Calculated properties

MgHfCu2Ga2 (space group P-3m1)
functional: HSE06
remark: doubtful: it includes the strain energy of another functional's geometry
formation enthalpy: -0.34 eV/atom

rhombohedral Ti2Pt2GeSi (space group R3m)
functional: r2SCAN
formation enthalpy: -1.02 eV/atom

InGaP2 (space group Cm)
functional: r2SCAN
formation enthalpy: -0.41 eV/atom

cubic ZrCu2Ge (space group Fm-3m)
functional: rMS-RPBEl
formation enthalpy: -0.18 eV/atom

Mg2Zn3S5 (space group I-4m2)
functional: PET-OMAD-S (machine-learned potential)
formation enthalpy: -1.05 eV/atom

B2Al3P2As3 (space group R3m)
functional: PET-MAD-S 1.6 (machine-learned potential)
formation enthalpy: -0.26 eV/atom

tetragonal LaOsSi3 (space group I4mm)
functional: RPA@r²SCAN
formation enthalpy: -0.57 eV/atom

tetragonal Sr2Ir2GaGe (space group P4mm)
functional: r2SCAN
formation enthalpy: -0.63 eV/atom

monoclinic Au2AgZn (space group C2/m)
functional: vdW-DF-C09
remark: doubtful: it includes the strain energy of another functional's geometry
formation enthalpy: -0.14 eV/atom

tetragonal MgYScCo2 (space group I-4m2)
functional: HSE06
formation enthalpy: 0.22 eV/atom

tetragonal ZrSb2 (space group I4/mcm)
functional: PBEsol
formation enthalpy: -0.61 eV/atom

monoclinic ZnGe (space group C2/m)
functional: PBEsol
formation enthalpy: 0.15 eV/atom

AgAu5Zn4 (space group C2/m)
functional: HSE06
formation enthalpy: -0.19 eV/atom

GaY2Ag (space group Fm-3m)
functional: r2SCAN
formation enthalpy: -0.55 eV/atom

monoclinic ordered SiS0.5Te1.5 (space group Cm)
functional: vdW-DF2
formation enthalpy: -0.14 eV/atom

monoclinic HfTeS4 (space group C2/m)
functional: RPA@r²SCAN
formation enthalpy: -0.89 eV/atom

monoclinic Mg3NCl2I (space group Pm)
functional: LDA
formation enthalpy: -1.34 eV/atom

NbNi5 (space group Cmmm)
functional: optB86b-vdW
remark: doubtful: it includes the strain energy of another functional's geometry
formation enthalpy: -0.19 eV/atom

Al2S2Se (space group Imm2)
functional: r²SCAN+D3(BJ)
remark: doubtful: it includes the strain energy of another functional's geometry
formation enthalpy: -1.19 eV/atom

tetragonal LaTiCu2Ga (space group I-4m2)
functional: r2SCAN
formation enthalpy: -0.27 eV/atom

LiMoOsIn (space group F-43m)
functional: RPA@r²SCAN
formation enthalpy: 0.02 eV/atom

Ta2Al (space group P63/mmc)
functional: PET-OMat-S (machine-learned potential)
formation enthalpy: -0.10 eV/atom
experimental value: Ta2Al (P42/mnm): formation enthalpy -34.2 kJ/mol (298 K, Knudsen effusion mass spectrometry)

CrPd2 (space group Fmmm)
functional: HSE06
formation enthalpy: -0.29 eV/atom

β-Ti3Au
functional: r2SCAN
formation enthalpy: -0.40 eV/atom